First-principles data

formula  symmetry  case  method  remark  heat of formation [eV/atom]  expt.
Cr2Mn3Al  P4/mmm  -  WC  doubtful: it includes the strain energy of another functional's geometry  -0.14  -
Ba₂Mg₄CoPt  C2/m  superlattice with 2/2 periodicity  PBEsol  -  -0.20  -
Ti₃Mn₃O  P-31m  superlattice with 2/2 periodicity  GAM  doubtful: it includes the strain energy of another functional's geometry  -0.35  -
Hf2CoPd  Amm2  -  r2SCAN  -  -0.48  -
HfTiInAl  P4mm  -  RPA@r2SCAN  -  -0.30  -
B1 AgBr  -  -  PET-OMat-S+D3(BJ) (machine-learned potential)  -  -0.49  formation enthalpy -100.37 kJ/mol, or -0.52013 eV/atom (298 K)
Mg₂TiVIr₂Zn₂  P-4m2  superlattice with 1/1 periodicity  HSE06  -  -0.40  -
Cd4MgHgSe4Te2  Pmn21  2 + 2 superlattice  PBEsol+D3  -  -0.45  -
BaSrMg₄Cu₂In₂  P4mm  superlattice with 2/2 periodicity  PBEsol  -  -0.16  -
Ca₂Sn₂AsP  P4mm  -  mBEEF  -  -0.81  -
FeRuSi₄  P4/mmm  superlattice with 1/1 periodicity  rMS-RPBEl  -  -0.35  -
Ta2Zn3Pt3  Pmm2  1 + 1 superlattice  r2SCAN+SOC  -  -0.37  -
ordered Sr₀.₅Ca₀.₅O  R-3m  superlattice with 1/1 periodicity  HSE06  -  -2.89  -
ZrNiCuAl  P-3m1  -  HSE06  -  -0.52  -
CaYPd₄Si₂P₂  Pmn2₁  superlattice with 2/2 periodicity  PBEsol  -  -0.99  -
RhPtAg  P2/c  2 + 2 superlattice  PBEsol  -  0.08  -
Ge2AsP  Aem2  2 + 2 superlattice  HSE06  doubtful: it includes the strain energy of another functional's geometry  0.10  -
Pd₂Pb₂SeS  P2₁  superlattice with 4/4 periodicity  MACE-MPA-0 (machine-learned potential)  -  -0.32  -
Zr2Mn2Co2SnPb  P-4m2  1 + 1 superlattice  PET-OMat-S (machine-learned potential)  not the ground state  -0.06  -
Ti₄InPb  Amm2  superlattice with 1/1 periodicity  TM  doubtful: it includes the strain energy of another functional's geometry  -0.15  -
Cs2Zn2AsP  P-6m2  1 + 1 superlattice  SCAN+rVV10  -  -0.51  -
BaSr2TeSe2  Cc  -  MACE-MPA-0+D3(BJ) (machine-learned potential)  -  -1.98  -
PtRhCo₈  P4/m  superlattice with 1/1 periodicity  SOGGA  doubtful: it includes the strain energy of another functional's geometry  0.02  -
SrMg₂AsP  Cmmm  superlattice with 1/1 periodicity  HSE06  -  -0.96  -